Calculated properties

Within PET-MAD-S 1.6 (machine-learned potential), a boron dopant on a silicon site (site 2 of 2) in rhombohedral SnSiGe$_{2}$ [R3m] (1 of 8 replaced) is found to have a substitutional energy of 1.19 eV.
Within MS2, the (100) facet of tetragonal BaCuTeF [P4/nmm] (thickness t = 4.3 Å) is found to have an IP of 3.42 eV.